DFT results

| Formula | System | Theory | Remark | Length of the new Ru-H bond in the product [Å] |
|---|---|---|---|---|
| amorphous HfO2 with 6.7 OH per nm², carrying the product of Ru(chd)(CO)3 → Ru(chd)(CO)2* + CO | reaction Ru(chd)(CO)2* + H2 → Ru(chd)(CO)(H2)* + CO, 1.19 nm² cell | r2SCAN+rVV10 | one patch of a glass that a learned potential made | 1.77 |